First-principles data

| Compound | Case | Theory | Remark | ΔE_elec of reaction [eV] | Reaction free energy ΔG(T = 200 °C, p_i = 1 bar for each gas) [eV] | Reaction free energy ΔG(T = 300 °C, p_i = 1 bar for each gas) [eV] | Reaction free energy ΔG(T = 400 °C, p_i = 1 bar for each gas) [eV] |
|---|---|---|---|---|---|---|---|
| reaction Ru(tmm)(CO)3(g) + CH3OH(g) → Ru(s) + CH3C(CH2)CH3(g) + HCHO(g) + 3 CO(g) | tmm: trimethylenemethane | optB88-vdW//rev-vdW-DF2 | this method missed its lab check, putting depositions too far uphill | 2.34 | -0.08 | -0.53 | -0.97 |
| reaction 1/2 Al(CH3)3(g) + 1/2 [RhCl3]2(g) → Rh(s) + 1/2 AlCl3(g) + 3/2 CH3Cl(g) | - | optB88-vdW//rev-vdW-DF2 | this method missed its lab check, putting depositions too far uphill | -2.81 | -3.22 | -3.31 | -3.39 |
| reaction MoOCl4(g) + 2 SiH(CH3)3(g) → Mo(s) + 2 SiCl2(g) + CO(g) + 5/2 H2(g) + 5 CH3(g) | - | rev-vdW-DF2 | this method missed its lab check, putting depositions too far uphill | 14.08 | 7.83 | 6.74 | 5.64 |
| reaction TiF₄(g) + 4 SiH₂I₂(g) → TiSi₂(s) + 2 SiF₂(g) + 4 H₂(g) + 4 I2(g) | - | optB88-vdW//rev-vdW-DF2 | this method missed its lab check, putting depositions too far uphill | 7.19 | 4.24 | 3.68 | 3.12 |
| reaction Ir(C2H4)2(acac)(g) + 16 H2O(g) → Ir(s) + 9 CO2(g) + 47/2 H2(g) | acac: acetylacetonate | RPBE//rev-vdW-DF2 | this method missed its lab check, putting depositions too far uphill | 6.50 | -5.76 | -7.44 | -9.18 |
| reaction NbCl5(g) + 2 SiCl4(g) + 13/2 H2(g) → NbSi2(s) + 13 HCl(g) | - | RPBE//rev-vdW-DF2 | this method missed its lab check, putting depositions too far uphill | 7.19 | 4.58 | 4.03 | 3.49 |
| reaction 21/10 [AlCl3]2(g) + TiI4(g) + 7/2 H2(g) → TiAl(s) + 14/5 AlCl2I(g) + 2/5 AlI3(g) + 7 HCl(g) | - | optB88-vdW//rev-vdW-DF2 | this method missed its lab check, putting depositions too far uphill | 10.38 | 7.50 | 6.92 | 6.36 |
| the reaction MoOCl4(g) + 7/2 SiH2I2(g) → MoSi2(s) + 5/6 SiCl4(g) + 2/3 SiClI3(g) + H2O(g) + 5 HI(g) | - | RPBE//rev-vdW-DF2 | this method missed its lab check, putting depositions too far uphill | -0.32 | -1.88 | -2.19 | -2.51 |